{"compound": "Hf₃Ta₃NbC₇", "space_group": "P1, #1", "system": "neutral Hf vacancy defect (VHf) (site 3 of 3), 28-atom cell, μ_i = μ_i(pure element)", "method": "MACE-MPA-0 (machine-learned potential)", "ΔE_f [eV]": 6.16}
{"compound": "Ba₂Ag₆In(101̄1) surface", "space_group": "P3̄m1, #164", "system": "film 8.2 angstroms in thickness", "method": "r2SCAN", "density of states within about 0.2 eV of the Fermi energy [states/eV per atom]": 0.535}
{"compound": "titanium ditelluride", "space_group": "P6₃mc, #186", "system": "two-dimensional (2D) nanosheet, 1 monolayer", "method": "rVV10", "density of states within about 0.2 eV of the Fermi energy [states/eV per atom]": 0.506}
{"compound": "SrMg₂F₆", "space_group": "P3̄1m, #162", "method": "PBEsol", "mean clamped-ion dielectric constant": 2.025, "directionally averaged long-wavelength refractive index": 1.423, "optical anisotropy Δn (n_e − n_o)": 0.000}
{"compound": "Zn2AlNO2", "space_group": "Cmc21", "system": "Ga substituting for Al, 1 in 6", "method": "SCAN+rVV10", "remark": "doubtful: it includes the strain energy of another functional's geometry", "energy of substitution [eV]": 2.61}
{"compound": "hexagonal Sb₂Te", "space_group": "P3̄m1, #164", "system": "S-for-Te substitution (STe) (3-fold site), 1 in every 12 substituted", "method": "v2-sregTM", "remark": "doubtful", "density of states within about 0.4 eV of the Fermi energy [states/eV per atom]": 0.161}
{"compound": "Ti₅Co₃Al₂(110) surface", "space_group": "P4/mmm, #123", "system": "film 6.1 angstroms in thickness", "method": "PBEsol", "surface energy γ [J/m²]": 1.95}
{"compound": "TiPd₁₂Sn₃", "space_group": "P4/mmm, #123", "system": "neutral Pd-on-Sn antisite (PdSn) (site 2 of 2), 32-atom cell, μ_i = μ_i(pure element)", "method": "TM", "remark": "doubtful: it includes the strain energy of another functional's geometry", "ΔE_f [eV]": 2.30}
{"compound": "Hf₆NO(112̄0) surface", "space_group": "R3̄, #148", "system": "film 11.0 angstroms in thickness", "method": "r2SCAN", "calculated E_g [eV]": 0.00}
{"compound": "akimotoite (MgSiO3)", "space_group": "R-3", "system": "Pd substituting for Si, 1 in 14", "method": "r2SCAN", "calculated occupied-unoccupied gap [eV]": 3.117}
{"compound": "Ti₃Co₂Pd₂As₄", "space_group": "Pm, #6", "system": "neutral Pd vacancy defect (VPd) (10-fold site), 33 atoms/cell", "method": "r2SCAN", "mean radial shift ⟨Δr⟩ of the defect's first neighbours (negative if inward) [angstrom]": -0.041, "largest displacement of a host atom [angstrom]": 0.134}
{"compound": "Fr2VBr6", "space_group": "Fm-3m", "method": "rMS-RPBEl", "largest on-site spin moment [Bohr magnetons]": 1.208}
{"compound": "La2Rh2Pd", "space_group": "P4/mbm", "system": "(100) surface, 11.0 Å film", "method": "optB86b-vdW", "work function φ [eV]": 3.34}
{"compound": "CaZn₂AlSi", "space_group": "I4̄m2, #119", "method": "PET-OMAD-S (machine-learned potential)", "Hill shear modulus [GPa]": 37.45, "aggregate Young's modulus Y (VRH) [GPa]": 94.95, "elastic stiffness constant C11 [GPa]": 101.0, "elastic stiffness constant C12 [GPa]": 50.54, "elastic stiffness constant C13 [GPa]": 44.62, "elastic stiffness constant C33 [GPa]": 134.1}
{"compound": "MgSc4Zr", "space_group": "P4/mmm", "method": "r2SCAN", "density of states within about 0.2 eV of the Fermi energy [states/eV per atom]": 1.369}
{"compound": "Ba₅Ga₅Sn", "space_group": "P6̄m2, #187", "system": "As-for-Sn substitution (AsSn), 1 in every 4 substituted", "method": "optPBE-vdW", "energy of substitution [eV]": -0.72}